First-principles data

crystal & space group & case & functional & remark & result \\
\hline
Nb8Al & C2/m & - & r2SCAN & - & volume 17.8 Å³ per atom \\
rhombohedral MgCrH6 & R-3, no. 148 & - & HSE06 & - & net moment 0.30 μB per atom \\
tetragonal Pb4SnSe3Te2 & I4mm, no. 107 & -2% (001) biaxial strain & r2SCAN & - & computed smallest direct gap 0.624 eV \\
orthorhombic Pb4SSe2Te & Cmme, no. 67 & - & HSE06 & doubtful: it includes the strain energy of another functional's geometry & energy relative to the I-4m2 order -4.531 meV/atom \\
tetragonal Cu2SiSe4 & I-42m, no. 121 & +2.4% (110) biaxial strain, out-of-plane dimension fixed & r2SCAN & - & mean distance to the nearest neighbour 2.327 Å; shortest distance from Si to its first shell of neighbours 2.298 Å; longest distance from Si to its first shell of neighbours 2.305 Å \\
monoclinic WMoRuCo5 & C2, no. 5 & uniaxial strain ∥ [010]: -2.4% & r2SCAN & - & lattice constant a 9.732 Å; lattice constant b 8.690 Å; lattice constant c 6.617 Å; density 12.10 g/cm³; mean distance to the nearest neighbour 2.463 Å; shortest distance from Ru to its first shell of neighbours 2.452 Å \\
monoclinic PbGe2Cl6 & C2/m, no. 12 & - & r2SCAN+rVV10 & - & lattice constant a 12.96 Å; lattice constant b 7.757 Å; lattice constant c 5.890 Å; density 3.349 g/cm³; mean distance to the nearest neighbour 2.402 Å; β of the conventional cell 108.9 ° \\
orthorhombic Cs2AuAs & Cmcm, no. 63 & - & SG4 & without LO-TO splitting & top optical phonon 207 cm⁻¹ \\
trigonal TiWAl10 & P312, no. 149 & +0.5% (0001) biaxial strain & HSE06 & - & density of states within about 0.4 eV of the Fermi level 0.274 states/eV per atom; spin polarisation near the Fermi level -37.79 % \\
trigonal CrV2MoN4 & P3m1, no. 156 & P3m1-type order, 4% pairs of dissimilar atoms & TPSS & doubtful: it includes the strain energy of another functional's geometry & energy relative to the P3m1 order with 9% unlike pairs -22.69 meV/atom \\
rhombohedral Ge2S3 & R-3, no. 148 & - & r2SCAN+rVV10 & - & lattice constant a 6.089 Å; lattice constant c 19.69 Å; density 3.805 g/cm³; mean distance to the nearest neighbour 2.401 Å \\
RbGeO & I4/mmm & at 2 GPa & HSE06 & - & computed band gap 0.00 eV \\
SrMg4Ag5 & P4/mmm & - & PBEsol & doubtful & density of states within about 0.2 eV of the Fermi level 0.417 states/eV per atom \\
monoclinic Ta4NbSe10 & Cm, no. 8 & - & r2SCAN+D3(BJ) & - & mean distance from the Nb site to its 6 nearest neighbours 2.610 Å \\
rhombohedral CaZrN2 & R-3m, no. 166 & - & BEEF-vdW & - & volume 13.5 Å³ per atom \\
monoclinic Al3GaBP5 & Cm, no. 8 & - & HSE06 & - & lattice constant a 19.48 Å; lattice constant b 3.707 Å; lattice constant c 5.308 Å; density 2.848 g/cm³; mean distance to the nearest neighbour 2.211 Å; β of the conventional cell 105.8 ° \\
Ta3W2Mo3 & Imm2 & - & PBEsol & - & computed band gap 0.00 eV \\
orthorhombic Nb11Cr & Cmmm, no. 65 & - & HSE12s & - & volume 17.3 Å³ per atom \\
orthorhombic PuCo2Si2 & Fmmm, no. 69 & +2.25% strain along the [100] axis, no transverse cell relaxation & r2SCAN & - & density of states within about 0.4 eV of the Fermi level 0.775 states/eV per atom; spin polarisation near the Fermi level -3.34 %; largest spin moment on one atom 4.927 μB \\
cubic VAl4 & Im-3m, no. 229 & - & r2SCAN+SOC & - & net moment 0.20 μB per atom \\
monoclinic Zr5VC6 & C2/m, no. 12 & - & r2SCAN & - & volume 12.4 Å³ per atom \\
Sr2Ag2SeTeF2 & Cmm2 & - & r2SCAN & - & energy of formation -2.21 eV per atom \\
scheelite-type BaWO4 & - & +1% (100) biaxial strain & PBEsol & - & energy relative to the unstrained cell 0.484 meV/atom; mean in-plane stress, positive in tension 0.728 GPa \\
orthorhombic BeHgCdS3 & Imm2, no. 44 & lattice parameters set to BeHgZnS3 values & r2SCAN & - & median energy of the optical transitions 6.446 eV \\